Simulation summary

Q: What does DFT (r2SCAN) give for Zr₃NpN₆ (space group R-3, #148)?
A: The B/G is 2.50, the longitudinal wave velocity is 6.63 km/s, the vt is 3.38 km/s, the vm is 3.79 km/s, the characteristic Debye temperature Θ is 475 K and the minimum phonon thermal conductivity is 1.3 W/mK.

Task: estimate the DFT (r2SCAN) result for NbMo4Cr (space group P4/mmm).
Answer: spontaneous magnetization 0.087 T and spin polarisation P(EF) -11 %

Q: What does DFT (r2SCAN) give for AgCuMg₂ (space group P4/mmm, #123)?
A: The average interband contribution to Im(ε) in the 800–2500 nm range is 14.

Q: What does DFT (r2SCAN) give for Th3Al2 (space group P4/mbm)?
A: The reflectance at 450 nm is 72 %, the reflectance at 550 nm is 69 %, the reflectance at 633 nm is 69 % and the reflectance at 650 nm is 69 %.

Q: What does r2SCAN+rVV10 give for ordered AgI₀.₅Br₀.₅ (space group I-42d, #122)?
A: The principal component of the electric field gradient at the silver site is -0.50 ×10²¹ V/m², the ηQ(Ag) is 0.41, the principal component of the electric field gradient at the iodine site is -1.26 ×10²¹ V/m², the ηQ(I) is 0.00, the I quadrupolar coupling magnitude is 21.0 MHz and the highest I NQR frequency is 6.30 MHz.

Q: What does r2SCAN+rVV10 give for AuRh₂Ba₈ (space group C2/m, #12)?
A: The 5p orbital population per Ba atom (occupied states) is 6.0, the occupied Ba 5p band centre relative to EF is -14.20 eV, the 4d orbital population per Rh atom (occupied states) is 9.1, the occupied Rh 4d band centre relative to EF is -1.87 eV, the 5d orbital population per Au atom (occupied states) is 9.8 and the occupied Au 5d band centre relative to EF is -4.72 eV.

Q: What does DFT (r2SCAN) give for the 119Sn Mössbauer spectrum of Cu2SnO3 (space group Imm2)?
A: The chemical isomer shift of tin relative to SnO₂ or CaSnO₃ is 0.94 mm/s, the Mössbauer quadrupole splitting of tin is -0.67 mm/s, the principal component of the electric field gradient at the tin site is 8.07 ×10²¹ V/m² and the ηQ(Sn) is 0.02.

Q: What does DFT (r2SCAN) give for PbTi2O6 (space group C2/m)?
A: The bulk modulus is 160 GPa.

Q: What does r2SCAN+rVV10 give for C13H19ClGeN2 (space group P-1)?
A: The me* at 4° from [011] is 43 m_e.

Task: estimate the r2SCAN+rVV10 result for VSrCsSe₄ (space group P2₁/m, #11).
Answer: V/N 31.5 Å³/atom

Q: What does r2SCAN+U+rVV10 give for InMnNa₂Cl₆ (space group R3, #146)?
A: The spontaneous magnetization is 0.19 T and the spin polarisation P(EF) is -35 %.

Q: What does DFT (r2SCAN) give for GaRu (space group C2/m, #12)?
A: The density of states at the Fermi energy is 0.37 per eV per atom.